compound; space group; system; theory; remark; result
Al0.25Ga0.75N grown pseudomorphically on GaN(0001); -; "N atom (bonded to 1 H at 1.00 Å and 3 Ga at 1.96 Å; bonded to the added H; 3.9 Å into the GaN from the interface at the Ga face (0001) of GaN) at interstitial H (charge +1; 5.0 Å into the GaN from the interface at the Ga face (0001) of GaN) in a stack"; PBEsol ΔSCF on HSE06 geometries; "atoms' shifts narrowly missed their lab check; one small model of the interface; the alloy is an ordered stand-in"; "N 1s core-level shift relative to the mean binding energy inside defect-free GaN 1.11 eV; nitrogen 1s chemical shift excluding final-state screening, referred to the average photoemission line inside the GaN without the defect 0.73 eV; final-state contribution to the N 1s binding-energy shift relative to the mean line inside defect-free GaN 0.38 eV"
carbon; Fd-3m, #227; substitutional Zn impurity, charge 0, spin 1, about C2v symmetry; DFT-HSE06; -; "total spin population on the C atoms 1.75 electrons; total spin population on the Zn atoms 0.25 electrons"